crystal; space group; method; remark; d ln M/d ln V; B [GPa]
FeCoAl2; P4/mmm; r2SCAN; -; 2.04; 151
TbCoGa; Pnma; r2SCAN; 4f moments left out; 4.36; 80.2
BaMnRuP₂; I4̄m2; r2SCAN; -; 1.20; 83.0
Y₄In₂O; P2₁/m; r2SCAN; -; -0.20; 57.2